Computed values

compound; space group; functional; result
monoclinic NaCaGeBr5; C2/c; r²SCAN+rVV10; electron effective mass m* 1.50 mₑ
tetragonal Li2TlPS4; I-42m; r²SCAN + SOC; "valence-band spin splitting Δv 0.00 meV; conduction-band spin splitting Δc 0.00 meV"
hexagonal LaZnTl; P63/mmc; r2SCAN; N(EF) 0.31 per eV per atom
rhombohedral NaCeSeS; R3m; r²SCAN+rVV10; formation energy -2.0 eV per atom